Calculated properties

At the harmonic transition-state theory on RPBE//rev-vdW-DF2 level, Al(C2H5)2(ads) → Al(C2H5)(ads) + C2H5(ads) on Al3Ti(110) with Al termination (remark: no saddle, as the path falls straight to the products) shows a base-10 logarithm of the forward reaction rate constant in s⁻¹ at 200 °C of 11.1, a base-10 logarithm of the forward reaction rate constant in s⁻¹ at 300 °C of 11.3, a base-10 logarithm of the forward reaction rate constant in s⁻¹ at 400 °C of 11.4 and a log₁₀(k_−1/s⁻¹), reverse step, per site with θ = 1 for each reacting adsorbate, T = 300 °C of 10.0. According to harmonic transition-state theory on optB88-vdW//rev-vdW-DF2, the reaction CH* → C* + H* on Co/Si-terminated CoSi(100) (remark: the same calculation in rev-vdW-DF2 missed its lab check on barriers) has a base-10 logarithm of the forward reaction rate constant in s⁻¹ at 200 °C of -4.9, a base-10 logarithm of the forward reaction rate constant in s⁻¹ at 300 °C of -1.7 and a base-10 logarithm of the forward reaction rate constant in s⁻¹ at 400 °C of 0.6. At the harmonic transition-state theory on RPBE//rev-vdW-DF2 level, the reaction SiClI* → SiI* + Cl* on Si-terminated TaSi2(10-12) shows a base-10 logarithm of the forward reaction rate constant in s⁻¹ at 200 °C of 8.2, a base-10 logarithm of the forward reaction rate constant in s⁻¹ at 300 °C of 9.0, a base-10 logarithm of the forward reaction rate constant in s⁻¹ at 400 °C of 9.5 and a log₁₀(k_−1/s⁻¹), reverse step, per site with θ = 1 for each reacting adsorbate, T = 300 °C of 3.7. According to harmonic transition-state theory on rev-vdW-DF2, the bond-breaking step RuO4* → RuO3* + oxygen adatom on ruthenium (0001) with a preadsorbed NH density of 7.9 nm⁻² (1.02 nm² cell) (remark: this method missed its lab check on clean surfaces' barriers; the layer rearranges into a higher form than its reference, and a lower one may exist; an adsorbed state may be short-lived; may be too fast, as any rise to the separated fragments isn't counted) has a base-10 logarithm of the forward reaction rate constant in s⁻¹ at 200 °C of 13.0, a base-10 logarithm of the forward reaction rate constant in s⁻¹ at 300 °C of 13.1 and a base-10 logarithm of the forward reaction rate constant in s⁻¹ at 400 °C of 13.1.